Calculated properties

compound	space group	case	functional	remark	result
tetragonal NbAl3	No. 139	Ru diffusion via vacancies, solute Ru substituted for Al plus an Al vacancy as the starting pair, whose minimum-energy configuration has Ru on the Nb site, rich conditions bounded by the pure elements or by vacancies forming spontaneously, ignoring competing phases	RPBE on r2SCAN geometries	the same calculation in r2SCAN missed its lab check; diffusion in real samples may be far faster	diffusion activation energy at the equilibrium vacancy concentration under Nb-rich conditions 2.64 eV; diffusion activation energy at the equilibrium vacancy concentration under Al-rich conditions 3.19 eV
rearranged form of fluorinated monoclinic HfO2(-111), with F, then modified (O replaced by 2 F: 0.8 per nm²)	-	recoil ejection of HfF3 from the surface, 1.31 nm² cell, 0 K, one simulation of a 9.752 eV kick along the outward normal to the whole HfF3 unit, which is anchored by 3 Hf-F bonds and whose Hf sits 1.07 Å below the top atom	r2SCAN molecular dynamics	may be off, as the trajectory didn't conserve energy well	HfF3 center-of-mass kinetic energy along the surface normal at 20.04 fs 8.56 eV; HfF3 center-of-mass kinetic energy along the surface normal at 38.04 fs 7.07 eV; HfF3 center-of-mass kinetic energy along the surface normal at 62.04 fs 5.63 eV; HfF3 center-of-mass kinetic energy along the surface normal at 86.04 fs 4.81 eV; HfF3 center-of-mass kinetic energy along the surface normal at 110.04 fs 4.30 eV; HfF3 center-of-mass kinetic energy along the surface normal at 137.04 fs 3.91 eV
4H-SiC	-	Ge replacing Si next to B replacing Si (Ge_Si–B_Si), 4H polytype, charge 0, spin 1/2, on the hexagonal site of Si and the hexagonal site of Si, about C1 symmetry, nucleus: Si with 4 C at 1.86 to 1.89 Å, 1.86 Å from the atom with the most spin, the lower in isotropic coupling's size of 2 such	PBEsol on HSE06 geometries	the isotropic part lacks core polarization	A_iso(²⁹Si) 16.8 MHz; axial spin-dipolar term b of the ²⁹Si A-tensor (A∥ = a_iso + 2b) 0.09 MHz
a shorted capacitor of wurtzite Ga0.67Sc0.33N (0001) between N-ended HfN(111) electrodes	-	8 cation planes thick, ordered alloy with zigzag chains of the rarer cation, rock-salt HfN strained to fit the film, abrupt single-domain model	PBEsol with a finer k-mesh on r2SCAN+rVV10 geometries	the same calculation in HSE06 missed its lab check; an electrode reconstructed	φ_Bn at the interface where P points from the electrode into the film 2.50 eV; Schottky barrier for electrons Φ_Bn (P toward the contact) 1.08 eV; hole barrier height for polarization directed away from the interface 0.47 eV; p-type SBH (polarization into the interface) 1.89 eV
N2O on O/Ru(0001) at an O precoverage of 9.8 atoms/nm²	-	lateral cell area: 1.02 nm²	rev-vdW-DF2	-	q_ads (Bader) -0.04 e; work function change upon adsorption, ΔΦ -0.42 eV; maximum harmonic vibrational wavenumber of the adsorbate 2325 1/cm
In-doped polar orthorhombic HfO2 (Pca2₁) with In on 6.25% of cation sites and charge-compensating vacancies on 1.56% of O sites	-	(001) layer under equibiaxial strain of 0%, one Hf30In2O63 special quasi-random cell, domain-wall-free switching with interchange of spacer and polar sublayers	PBEsol	the same calculation in r2SCAN+rVV10 missed its lab check; real films switch at far lower fields	E_c (intrinsic, max. path slope, forward) 15.4 MV/cm; intrinsic E_c from the steepest slope of the path (backward) 14.0 MV/cm
reaction IrO(Cp)* → IrO* + (Cp)* on Ir(211)	-	-	harmonic transition-state theory on rev-vdW-DF2	this method missed its lab check on barriers; an adsorbate's ring lies on the surface, and has nearly left its metal; no saddle, as the path falls straight to the products	base-10 logarithm of the forward reaction rate constant in s⁻¹ at 200 °C 13.0; base-10 logarithm of the forward reaction rate constant in s⁻¹ at 300 °C 13.1; base-10 logarithm of the forward reaction rate constant in s⁻¹ at 400 °C 13.1
the gas-phase protolysis MoCl5 + CH3C(O)OH → Mo(CH3C(O)O)Cl4 + HCl	-	-	collision-limit rate theory on ωB97M-V//ωB97X-D3(BJ) (ωB97X-V for some structures)	this method missed its lab check on rates; no saddle was found, and the real rate may be far lower	log₁₀ of the upper-bound fraction of reactive collisions at 400 °C (infinite-pressure limit) -0.1
trigonal Ta2C	No. 164	one F atom captured by the Ta monovacancy, F 3-fold coordinated to Ta, vacancy creation included, F from HF precursor giving off H2, Ta removed to its elemental phase	PBEsol on rescaled r2SCAN geometries	not checked against measurements	E_sol (no ZPE) 4.78 eV; impurity solution energy after r2SCAN zero-point correction 4.73 eV
clean hexagonal La2O3(0001) after uptake of 5.8 HF/nm²	-	A = 1.20 nm² per surface cell	r2SCAN+rVV10	a rebuilt layer, which a real surface needn't reach	⟨q_Bader⟩ before modification, surface La sites taking up 1 added F 2.09 e; post-modification mean Bader charge of surface La bound to 1 added F 2.16 e; mean La–O back-bond length before modification, for back bonds that stay intact, surface La bonded to 1 of the added F 2.497 Å; post-modification average La–O back-bond distance (unbroken bonds) at surface La sites with 1 added F 2.459 Å
AlEt3 adsorbed on GaN(0001), with OH on three in four of the top Ga atoms and H2O on the rest	-	intact molecule, surface coverage 0.95 nm^-2	r2SCAN+rVV10	the slab has an unscreened polarization field; the surface is metastable, as it has a lower form; at best metastable, as a reacted form is lower in r2SCAN+rVV10	adsorbate net charge from Bader analysis 0.09 e; E_vac(after adsorption) − E_vac(before adsorption) 0.68 eV
gas-phase dissociative electron attachment e⁻ + Se(NHMe)(NEtMe) → Se(NEtMe)⁻ + NHMe	-	-	ωB97M-V//ωB97X-D3(BJ)	not checked against measurements	0 K thermochemical threshold energy 0.55 eV
pristine Au(111)	-	ordered monolayer of the carboxylic acid C12H24O3 (R-COOH → RCOO* + ½ H2, R = 11-hydroxyundecyl), areal density 4.58 nm⁻², 1-molecule supercell	BEEF-vdW on rev-vdW-DF2 geometries	this kind of calculation missed its lab check; such changes were mostly too negative; without the herringbone reconstruction	work function change upon coating -0.25 eV
Si dangling bond back-bonded to three C atoms near the SiO2/4H-SiC(11-20) interface	-	0.8 Å into the 4H-SiC from interface 1, total charge 0, reaction: Si-H + H2O → Si-OH + H2	r2SCAN+rVV10 + transition-state theory with a kT/h prefactor	one path at one site in one model; more than one step, with one saddle converged; the reactants have a lower arrangement; not checked against measurements	log10 of the ZPE-corrected forward rate constant in s⁻¹ at 125 °C -5.4; log10 of the ZPE-corrected forward rate constant in s⁻¹ at 400 °C 2.3
carbon at the [1-10] tilt Σ3 (111) symmetric coincidence-site-lattice grain boundary in BCC Ta	-	Γ = 1/0.76 atoms/nm²	PBEsol	only its sign in r2SCAN was checked against measurements	Rice-Wang embrittlement energy per solute atom, signed negative for embrittlers and positive for cohesion enhancers, solute at its lowest-energy site on either fracture surface 0.75 eV
gas-phase dissociative ionization e⁻ + ScCp2Br → ScCpBr + Cp⁺ + 2 e⁻	-	-	ωB97M-V//ωB97X-D3(BJ)	not checked against measurements	0 K thermochemical threshold energy 12.40 eV
cubic ordered ZnSe0.25S0.75	No. 215	Ge replacing Zn (Ge_Zn), ordered phase of the alloy	HSE06	-	nearest-neighbour distance d_NN of Ge (neighbour: S), charge +2 2.25 Å; distance of the Ge atom from the lattice site, charge +2 0.04 Å; nearest-neighbour distance d_NN of Ge (neighbour: S), charge 0 2.55 Å; distance of the Ge atom from the lattice site, charge 0 0.27 Å
Al2O3-on-germanium system with (001) substrate orientation	-	O atom (bonded to 2 Al at 1.80 to 1.96 Å and 1 Ge at 1.89 Å; 2.1 Å from the defect's centre; 1.8 Å into the amorphous Al2O3 from the interface) at a Ge dangling bond (backed by three Ge) with added F (charge 0; 0.4 Å into the amorphous Al2O3 from the interface) in a stack	PBEsol ΔSCF on HSE06 geometries	atoms' shifts narrowly missed their lab check; one small model of the interface; the defect has rebonded away from its first site	XPS binding-energy shift of O 1s from the same atom's defect-free value 0.09 eV; O 1s binding-energy shift excluding final-state screening, vs. the same atom with no defect 0.81 eV; core-hole screening contribution to the O 1s shift with respect to the same atom in the absence of the defect -0.72 eV
h-BN	-	B antisite on the N site next to a B antisite on the N site (B_N–B_N), S = 1/2 center of roughly Cs symmetry in charge state +1, lattice constants from experiment	HSE06	-	total spin-up minus spin-down population of the B atoms 0.66 electrons; total spin-up minus spin-down population of the N atoms 0.34 electrons
silanol-terminated SiO2 (α-cristobalite, (101) face) with 4.9 single ≡Si–OH sites per nm²	-	C atom (in C10H10O3Sc; bonded to H, 2 C and Sc; C-C 1.41 to 1.42 Å, C-Sc 2.45 Å; one of 5 alike) of the adsorbed product of the step O-Sc(C5H5)2* + O3 → O-Sc(C5H5)(C5H5O3)* (earlier: ScCp3 binds at O-H and loses Cp as CpH), surface coverage 0.61 nm⁻²	r2SCAN ΔSCF on r2SCAN+rVV10 geometries	not checked against measurements; the product may have lower forms	core-level C 1s binding-energy shift (relative to C bonded to H, 2 C and Sc in gaseous ScCp3) 0.14 eV; initial-state part of the C 1s shift (relative to C bonded to H, 2 C and Sc in gaseous ScCp3) 0.51 eV; final-state (screening) part of the C 1s shift (relative to C bonded to H, 2 C and Sc in gaseous ScCp3) -0.37 eV
m-ZrO2(-111) (bare, then O exchanged for 2 Cl, 0.8/nm²)	-	recoil ejection of Cl from the surface, momentum imparted along the outward normal to Cl lying 0.16 Å below the uppermost atom and held to the surface by 2 Cl-Zr bonds, 1.33 nm² surface cell at 0 K	r2SCAN molecular dynamics	not checked against measurements; it probably comes clear as an ion, and the cost of making it neutral is counted; from the kinematics of one elastic head-on hit from behind, so not a sputtering threshold	He ion energy required to give the threshold recoil in a head-on elastic collision 17.0 eV; Ne ion energy required to give the threshold recoil in a head-on elastic collision 6.69 eV; Ar ion energy required to give the threshold recoil in a head-on elastic collision 6.21 eV; Kr ion energy required to give the threshold recoil in a head-on elastic collision 7.41 eV; Xe ion energy required to give the threshold recoil in a head-on elastic collision 9.24 eV; electron beam energy at the knock-on threshold 91.8 keV
interstitial H near the interface of amorphous HfO2 on monolayer WSe2	-	4.0 Å into the amorphous HfO2 from interface 1, bonded to 1 O at charge +1, bonded to 2 Hf at charge -1, Fermi level at the VBM of monolayer WSe2, against H2 molecules	HISS	one site in one model; not checked against measurements	defect formation energy in charge state +1 -0.72 eV; defect formation energy in charge state -1 1.76 eV
gaseous GaMe2(NMe3)	-	name: dimethyl(trimethylamine)gallium	CCSD(T)//ωB97X-D3(BJ)	not checked against measurements	VIE 5.81 eV; first adiabatic ionization energy 4.72 eV; EA (adiabatic) 0.45 eV; negative-ion vertical detachment energy 1.00 eV
β-Ga2O3	C2/m	Zn on Ga's site next to Zn on Ga's site, in its lowest form at each charge	DD-r2SCAN	its two charges lie on unlike sites or axes; not checked against measurements	trap level E_t − E_v (0/-) 1.69 eV; linear pressure coefficient of ε(0/-1) − E_VBM -12 meV/GPa; pressure coefficient of E_C − ε(0/-1) 57 meV/GPa
single lead adatom on the silicon (100)-(2×1) surface with one hydrogen atom bonded to every dimer atom	-	-	r2SCAN+rVV10	-	shortest interatomic distance to H at the top of the lowest hopping barrier 2.23 Å; h_TS of the easiest hop (zero at the clean surface's outermost atom) 1.18 Å; Bader partial charge at the lowest-barrier hop's transition state 0.28 e; unsigned Hirshfeld spin moment of the adatom in the transition state for the easiest hop 1.04 μ_B
amorphous In-Zn mixed oxide with a molar In-to-Zn ratio of 5:1	-	O atom (bonded to 4 In; 2.93 Å from the defect) at interstitial H (charge -1; as H on metal; nearest metals Zn at 1.8 Å, In at 2.0 Å, In at 3.3 Å, In at 3.3 Å and In at 3.4 Å)	r2SCAN	such values missed their lab check; a learned potential made the glass; usually not the lowest form at this charge	¹⁷O quadrupole coupling constant (C_Q) -3.20 MHz; η_Q 0.52
NH2/NH-terminated β-Si3N4(0001) (6.0 NH2 nm⁻², 6.0 NH nm⁻²)	-	band of the symmetric N-H stretch of weakly hydrogen-bonded NH2 bonded to Si (3 modes per cell) at the reacting site before the step N-H* + SiPh(OMe)3 → N-SiPh(OMe)2* + MeOH, A_cell = 1.5 nm²	PBEsol	not checked against measurements	infrared intensity I_⊥ (per cell, field perpendicular to the surface plane) 5.7 km/mol
zinc-blende ZnTe	-	Si replacing Zn (Si_Zn), neutral, off-site Si, vacancy–interstitial-like, defect concentration 1×10²⁰ cm⁻³, 300 K, RTA	r2SCAN + T-matrix and Boltzmann transport	this method missed its lab check	cut-off frequency below which phonon modes account for 50% of the lattice heat conduction 0.88 THz; phonon MFP Λ at κ_cum/κ_L = 50% 360 nm
Ag substituting for Cu at the Σ5 (310)[001] symmetric tilt grain boundary in fcc Cu	-	one Ag atom per 0.20 nm² of boundary, pulled along its normal at 0 K with the lateral lattice held, 40-site bicrystal 3.6 Å across at its narrowest with boundaries 12 Å apart, strain counted from the clean bicrystal's length, tension positive	PBEsol	-	normal stress at 18% strain 17.9 GPa; normal stress at 18.75% strain 17.8 GPa
fluorinated α-Al2O3(0001), with 10.2 F per nm²	-	reaction Al(NMe2)2* + F* + Ga(NMe2)3(g) → Al(NMe2)3* + GaF(NMe2)2(g) at a top Al atom (originally bonded to 3 F and 3 O), in a rebuilt form of the surface, 1.37 nm² cell	ωB97M-V//r2SCAN+rVV10	not checked against measurements; a state may be metastable; the surface has many rebuilt forms, and lower ones may exist	ligand-uptake reaction energy 0.80 eV
non-crystalline In–Ga–Zn oxide with [In]:[Ga]:[Zn] = 4:1:1	-	O atom (bonded to 2 In and 1 Ga; 2.76 Å from the defect) at interstitial H (charge +1; as a hydroxyl; nearest metals In at 2.5 Å, Zn at 2.5 Å, In at 2.6 Å, In at 2.8 Å and In at 3.0 Å)	LAK on r2SCAN geometries	such values missed their lab check; a learned potential made the glass	¹⁷O quadrupole coupling constant (C_Q) 4.98 MHz
gas-phase dissociative ionization e⁻ + Ti(CH2tBu)Cl3 → TiCl3 + CH2tBu⁺ (rearranged) + 2 e⁻	-	-	B2GP-PLYP-D3(BJ)//ωB97X-D3(BJ)	not checked against measurements	0 K thermochemical threshold energy 8.77 eV